{"formula": "rhombohedral BaPb3(0001) surface", "sg": "R-3m", "case": "14.3 Å film", "xc": "GGA-PBEsol", "average nearest-neighbor distance [Å]": 3.365, "extent of the slab's atomic coordinates along the surface normal [Å]": 11.17, "minimum distance between any two atoms [Å]": 3.207}